DFT (r2SCAN) gives Ca2AgOsO6 (No. 146) a magnitude of m_s(Os) with SOC of 0.43 Bohr magnetons and a total spin magnetic moment with spin-orbit coupling of 0.92 μB per formula unit.
DFT (r2SCAN) predicts that SrWON2 (No. 29) has a bandgap (r2SCAN, SOC not included) of 1.34 eV.
r2SCAN+rVV10 predicts that tin-119 Mössbauer spectra of CaAg2SnBr6 (No. 148) has a Sn isomer shift relative to CaSnO3 or SnO2 of 4.22 mm/s, a ΔE_Q(Sn) of 0.09 mm/s, a tin electric field gradient (V_zz) of -1.04 ×10²¹ V/m² and a quadrupole asymmetry parameter for tin of 0.00.
DFT (r2SCAN) gives TaNbW4Mo2 (No. 115) a reflectance (λ = 450 nm) of 53 %, a reflectance (λ = 550 nm) of 53 %, a reflectance (λ = 633 nm) of 58 % and a reflectance (λ = 650 nm) of 60 %.